Calculated properties

Q: What does HSE06 (relaxed in HSE06) give for O-vacancy defect in a-In-Ga-Zn-O of metal composition In:Ga:Zn = 2:1:1 (atomic) (number of atoms: 171, sample index: 5, Fermi level: CBM, reference: ½O$_2$) (remark: a learned potential made the glass; not checked against measurements)?
A: The lowest defect formation energy over all sites, charge state +2 is 1.94 eV.

Task: estimate the HSE06 (relaxed in HSE06) result for interstitial hydrogen in amorphous indium silicon oxide (In:Si = 5:1) (number of atoms: 155, sample index: 6, Fermi level: CBM, reference: ½H$_2$) (remark: a learned potential made the glass; not checked against measurements; includes a lasting rearrangement of the glass).
Answer: formation energy at the energetically preferred site for a hydroxyl beside a pair of trapped electrons, net charge -1 -0.49 eV

Q: What does HISS give for oxygen vacancy in amorphous In–Ga–O (In:Ga = 2:1) (number of atoms: 180, sample index: 2, Fermi level: CBM, reference: ½O$_2$) (remark: a learned potential made the glass; not checked against measurements)?
A: The lowest defect formation energy over all sites, charge state 0 is 2.77 eV.

Task: estimate the r2SCAN meta-GGA result for H_i defect in amorphous In-Hf-Zn oxide, cation ratio In:Hf:Zn = 3:1:2 (number of atoms: 145, sample index: 6, Fermi level: CBM, reference: ½H$_2$) (remark: a learned potential made the glass; not checked against measurements; includes a lasting rearrangement of the glass).
Answer: formation energy at the energetically preferred site for a hydroxyl beside a pair of trapped electrons, net charge -1 -0.61 eV

Q: What does HSE06 (relaxed in HSE06) give for interstitial hydrogen in amorphous tin zinc oxide (Sn:Zn = 1:1) (number of atoms: 155, sample index: 4, Fermi level: CBM, reference: ½H$_2$) (remark: a learned potential made the glass; not checked against measurements)?
A: The lowest defect formation energy over all sites, charge state +1 is -1.28 eV, the minimum E$_{form}$ over sites (q = -1, non-hydride structures omitted at q = -1) is 0.81 eV and the formation energy at the energetically preferred site for a hydroxyl beside a pair of trapped electrons, net charge -1 is -0.37 eV.

Task: estimate the DD-PBE0 result for interstitial H in amorphous Ga-Zn oxide (Ga:Zn = 5:1) (174-atom sample no. 2, Fermi level at the conduction band minimum, against ½H2) (remark: a learned potential made the glass; not checked against measurements).
Answer: lowest defect formation energy over all sites, charge state +1 0.47 eV

Q: What does HSE06 (relaxed in HSE06) give for oxygen vacancy in amorphous In–Zn–O (In:Zn = 1:3) (number of atoms: 153, sample index: 1, Fermi level: CBM, reference: ½O$_2$) (remark: a learned potential made the glass; not checked against measurements)?
A: The lowest defect formation energy over all sites, charge state +2 is 1.59 eV.

Task: estimate the HISS result for H_i defect in amorphous In-Ga-Zn oxide, cation ratio In:Ga:Zn = 3:1:1 (number of atoms: 168, sample index: 4, Fermi level: CBM, reference: ½H$_2$) (remark: a learned potential made the glass; not checked against measurements).
Answer: lowest defect formation energy over all sites, charge state +1 -0.90 eV

Q: What does HSE06 (relaxed in HSE06) give for interstitial hydrogen in amorphous indium tin oxide (In:Sn = 5:1) (number of atoms: 155, sample index: 4, Fermi level: CBM, reference: ½H$_2$) (remark: a learned potential made the glass; not checked against measurements; includes a lasting rearrangement of the glass)?
A: The formation energy at the energetically preferred site for a hydroxyl beside a pair of trapped electrons, net charge -1 is -0.16 eV.

Q: What does HSE06 hybrid DFT give for H_i defect in amorphous In-Sn-Zn oxide, cation ratio In:Sn:Zn = 3:1:2 (averaged over samples, E$_F$ at the CBM, relative to ½H$_2$) (remark: a learned potential made the glass; not checked against measurements)?
A: The lowest defect formation energy over all sites, charge state +1 is -1.33 eV and the minimum E$_{form}$ over sites (q = -1, non-hydride structures omitted at q = -1) is 1.11 eV.

Q: What does HISS give for interstitial hydrogen in amorphous indium gallium oxide (In:Ga = 3:1) (number of atoms: 180, sample index: 4, Fermi level: CBM, reference: ½H$_2$) (remark: a learned potential made the glass; not checked against measurements; includes a lasting rearrangement of the glass)?
A: The formation energy at the energetically preferred site for a hydroxyl beside a pair of trapped electrons, net charge -1 is 0.23 eV.